Calculated properties

compound & system & functional & remark & Mo 3d5/2 core-electron binding energy (CEBE) from EF on a scale anchored to one measured line [eV] & XPS chemical shift of Mo 3d5/2 from the substrate component [eV] \\
\hline
O-covered Mo(110) (0.50 ML, threefold sites, 2×1) & surface Mo atom (bonded to 2 O and 10 Mo, and to Cl of the adsorbate; 1.1 Å below the adsorbate-free surface's top heavy atom) beside reacted SiHCl3 (split into Cl2HSi (on O) and Cl (on Mo)), surface coverage 0.89 nm⁻² & PBEsol ΔSCF on r2SCAN+rVV10 geometries & its lab check passed, but had no case like this; other products may be lower & 228.27 & 0.37 \\